Compound  Symmetry  System  Functional  Result
FeZn2  Cmcm  (001) surface, 4.2 Å film  PBEsol+DMFT  largest screened d-shell local moment in the paramagnetic phase 2.348 Bohr magnetons; largest unscreened (instantaneous) d-shell local moment 2.599 Bohr magnetons
Ag3CuCo2Sn2  R-3m  -  PBEsol+DMFT  largest screened d-shell local moment in the paramagnetic phase 0.402 Bohr magnetons; largest unscreened (instantaneous) d-shell local moment 1.388 Bohr magnetons
pyrite-type PdN2  Pa-3  Cd substituting for Pd, 25% Cd  PBEsol+DMFT  largest screened d-shell local moment in the paramagnetic phase 0.014 Bohr magnetons; largest unscreened (instantaneous) d-shell local moment 0.904 Bohr magnetons
zirconium cobalt germanide (Zr4Co7Ge6)  Im-3m  Pb dopant on a Ge site, 1 in every 12 substituted  PBEsol+DMFT  largest screened d-shell local moment in the paramagnetic phase 0.192 Bohr magnetons; largest unscreened (instantaneous) d-shell local moment 1.443 Bohr magnetons
chromium manganese ruthenium antimonide (CrMnRuSb)  F-43m  neutral vacancy on the Cr sublattice, supercell of 32 atoms  PBEsol+DMFT  largest screened d-shell local moment in the paramagnetic phase 3.813 Bohr magnetons; largest unscreened (instantaneous) d-shell local moment 3.922 Bohr magnetons
platinum sulfide (PtS)  P42/m  Co dopant on a Pt site (site 3 of 3), 6.25% Co doping  PBEsol+DMFT  largest screened d-shell local moment in the paramagnetic phase 1.202 Bohr magnetons; largest unscreened (instantaneous) d-shell local moment 1.541 Bohr magnetons
rutile NiF2  -  -  PBEsol+DMFT  largest screened d-shell local moment in the paramagnetic phase 1.933 Bohr magnetons; largest unscreened (instantaneous) d-shell local moment 1.950 Bohr magnetons
Ca2Ir3Rh intermetallic  R-3m  -  PBEsol+DMFT  largest screened d-shell local moment in the paramagnetic phase 0.081 Bohr magnetons; largest unscreened (instantaneous) d-shell local moment 1.169 Bohr magnetons; effective mass enhancement 1.037
strontium titanium molybdenum oxide (Sr2TiMoO6)  P4/mmm  -  PBEsol+DMFT  largest screened d-shell local moment in the paramagnetic phase 0.995 Bohr magnetons; largest unscreened (instantaneous) d-shell local moment 1.881 Bohr magnetons; effective mass enhancement 2.014
molybdenum vanadium telluride (Mo3VTe8)  P-6m2  -  PBEsol+DMFT  largest screened d-shell local moment in the paramagnetic phase 0.758 Bohr magnetons; largest unscreened (instantaneous) d-shell local moment 2.003 Bohr magnetons
YCoSn intermetallic  Pnma  -  PBEsol+DMFT  largest screened d-shell local moment in the paramagnetic phase 0.338 Bohr magnetons; largest unscreened (instantaneous) d-shell local moment 1.472 Bohr magnetons; effective mass enhancement 1.467
RhNiCu4 intermetallic  P4/mmm  (110) surface plane, 3.6 Å thin film  PBEsol+DMFT  largest screened d-shell local moment in the paramagnetic phase 0.497 Bohr magnetons; largest unscreened (instantaneous) d-shell local moment 1.236 Bohr magnetons; effective mass enhancement 1.672
chalcopyrite SnCdAs2  -  Mo dopant on a Cd site, 1 in every 8 substituted  PBEsol+DMFT  largest screened d-shell local moment in the paramagnetic phase 0.605 Bohr magnetons; largest unscreened (instantaneous) d-shell local moment 1.805 Bohr magnetons
Fe4CoPtNi2 intermetallic  Pmm2  Cr dopant on a Fe site (next to 4 Co, 4 Fe, 2 Ni and 2 Pt), 1 in every 16 substituted  PBEsol+DMFT  largest screened d-shell local moment in the paramagnetic phase 2.445 Bohr magnetons; largest unscreened (instantaneous) d-shell local moment 2.871 Bohr magnetons
CuMn4GaSe8  I-4m2  Ge substituting for Mn, 1 in 8  PBEsol+DMFT  largest screened d-shell local moment in the paramagnetic phase 3.792 Bohr magnetons; largest unscreened (instantaneous) d-shell local moment 3.937 Bohr magnetons
Fe3Co4 intermetallic  I4/mmm  -  PBEsol+DMFT  largest screened d-shell local moment in the paramagnetic phase 2.381 Bohr magnetons; largest unscreened (instantaneous) d-shell local moment 2.658 Bohr magnetons
AlPtPd2 intermetallic  C2/m  -  PBEsol+DMFT  largest screened d-shell local moment in the paramagnetic phase 0.045 Bohr magnetons; largest unscreened (instantaneous) d-shell local moment 0.734 Bohr magnetons; effective mass enhancement 1.040
ScRhNi4 intermetallic  F-43m  -  PBEsol+DMFT  largest screened d-shell local moment in the paramagnetic phase 0.217 Bohr magnetons; largest unscreened (instantaneous) d-shell local moment 1.199 Bohr magnetons
V3Ti4C3N4  R3m  -  PBEsol+DMFT  largest screened d-shell local moment in the paramagnetic phase 0.613 Bohr magnetons; largest unscreened (instantaneous) d-shell local moment 1.854 Bohr magnetons
gadolinium nickel arsenide (GdNi4As2)  P42/mnm  -  PBEsol+DMFT  largest screened d-shell local moment in the paramagnetic phase 0.098 Bohr magnetons; largest unscreened (instantaneous) d-shell local moment 1.002 Bohr magnetons; effective mass enhancement 1.435
CoZnAg4Ba4O4Se4  Cmmm  -  PBEsol+DMFT  largest screened d-shell local moment in the paramagnetic phase 2.896 Bohr magnetons; largest unscreened (instantaneous) d-shell local moment 2.925 Bohr magnetons
LaRuCo2  R3m  (11-20) surface, 6.2 Å film  PBEsol+DMFT  largest screened d-shell local moment in the paramagnetic phase 1.358 Bohr magnetons; largest unscreened (instantaneous) d-shell local moment 1.791 Bohr magnetons; effective mass enhancement 3.159
Fe9PtPd2  P-3m1  -  PBEsol+DMFT  largest screened d-shell local moment in the paramagnetic phase 2.081 Bohr magnetons; largest unscreened (instantaneous) d-shell local moment 2.532 Bohr magnetons
manganese ruthenium cobalt arsenide (Mn3Ru2CoAs3)  Amm2  (010) surface plane, 11.0 Å thin film  PBEsol+DMFT  largest screened d-shell local moment in the paramagnetic phase 3.759 Bohr magnetons; largest unscreened (instantaneous) d-shell local moment 3.868 Bohr magnetons
strontium magnesium rhodium germanide (Sr2MgRh4Ge3)  C222  -  PBEsol+DMFT  largest screened d-shell local moment in the paramagnetic phase 0.040 Bohr magnetons; largest unscreened (instantaneous) d-shell local moment 1.159 Bohr magnetons
Y2Co2Ga  Cmmm  (100) surface, 3.7 Å film  PBEsol+DMFT  largest screened d-shell local moment in the paramagnetic phase 0.314 Bohr magnetons; largest unscreened (instantaneous) d-shell local moment 1.442 Bohr magnetons; effective mass enhancement 1.365
gamma-FeSi2(110) slab  -  7.6 Å thin film  PBEsol+DMFT  largest screened d-shell local moment in the paramagnetic phase 0.292 Bohr magnetons; largest unscreened (instantaneous) d-shell local moment 1.722 Bohr magnetons; effective mass enhancement 1.331
V2Zr4C3N3  P3m1  neutral vacancy on the C sublattice (site 2 of 3), supercell of 36 atoms  PBEsol+DMFT  largest screened d-shell local moment in the paramagnetic phase 1.457 Bohr magnetons; largest unscreened (instantaneous) d-shell local moment 2.140 Bohr magnetons
yttrium cobalt nickel silicide (Y2CoNi3Si4)  P-4m2  -  PBEsol+DMFT  largest screened d-shell local moment in the paramagnetic phase 0.371 Bohr magnetons; largest unscreened (instantaneous) d-shell local moment 1.424 Bohr magnetons; effective mass enhancement 1.297
NiZn2O4  Imma  -  PBEsol+DMFT  largest screened d-shell local moment in the paramagnetic phase 0.283 Bohr magnetons; largest unscreened (instantaneous) d-shell local moment 1.228 Bohr magnetons
WIrNi4 intermetallic  F-43m  -  PBEsol+DMFT  largest screened d-shell local moment in the paramagnetic phase 0.141 Bohr magnetons; largest unscreened (instantaneous) d-shell local moment 1.040 Bohr magnetons; effective mass enhancement 1.536
HfVSi2O7  C2  -  PBEsol+DMFT  largest screened d-shell local moment in the paramagnetic phase 2.945 Bohr magnetons; largest unscreened (instantaneous) d-shell local moment 3.005 Bohr magnetons